Simulation summary

1. Zr₂AlN (space group C2/m, No. 12): r2SCAN+D3(BJ) DOS within ~0.4 eV of EF 0.353 states/eV per atom